Computed values

Within r2SCAN, Ba3Pt2Zn4 (C2/m) is found to have a shear modulus of 12.0 GPa, an E of 32.9 GPa, a Poisson coefficient of 0.37, a calculated density of 7.33 g/cm^3, a bulk modulus under hydrostatic loading of 41.0 GPa and a universal elastic anisotropy (AU) of 0.48.
Ge3Te4 (R-3m) was studied in r2SCAN+rVV10, where its shear modulus equals 6.7 GPa, its E equals 18.8 GPa, its Poisson coefficient equals 0.42, its calculated density equals 6.34 g/cm^3, its bulk modulus under hydrostatic loading equals 35.0 GPa and its universal elastic anisotropy (AU) equals 0.96.
Within r2SCAN, MgV2Co3Sb3 (Cc) is found to have a shear modulus of 78.2 GPa, an E of 198 GPa, a Poisson coefficient of 0.27, a calculated density of 7.52 g/cm^3, a bulk modulus under hydrostatic loading of 144 GPa and a universal elastic anisotropy (AU) of 0.05.
Within r2SCAN, Ag2BiSn2 (P4/mbm) is found to have a shear modulus of 5.2 GPa, an E of 15.1 GPa, a Poisson coefficient of 0.46, a calculated density of 9.16 g/cm^3, a bulk modulus under hydrostatic loading of 62.2 GPa and a universal elastic anisotropy (AU) of 9.1.
Within r2SCAN+rVV10, As4BaSr5 (C2/m) is found to have a shear modulus of 17.7 GPa, an E of 45.4 GPa, a Poisson coefficient of 0.28, a calculated density of 4.37 g/cm^3, a bulk modulus under hydrostatic loading of 31.7 GPa and a universal elastic anisotropy (AU) of 3.0.
Au6Mg2Pt (C2/m) was studied in r2SCAN, where its shear modulus equals 35.2 GPa, its E equals 97.2 GPa, its Poisson coefficient equals 0.38, its calculated density equals 15.5 g/cm^3, its bulk modulus under hydrostatic loading equals 137 GPa and its universal elastic anisotropy (AU) equals 0.80.
NbSiZr (P4/nmm) was studied in r2SCAN, where its shear modulus equals 54.6 GPa, its E equals 147 GPa, its Poisson coefficient equals 0.35, its calculated density equals 6.46 g/cm^3, its bulk modulus under hydrostatic loading equals 158 GPa and its universal elastic anisotropy (AU) equals 23.
PtS6V2 (C2/m) was studied in r2SCAN+rVV10, where its shear modulus equals 28.3 GPa, its E equals 71.5 GPa, its Poisson coefficient equals 0.26, its calculated density equals 5.14 g/cm^3, its bulk modulus under hydrostatic loading equals 38.8 GPa and its universal elastic anisotropy (AU) equals 3.2.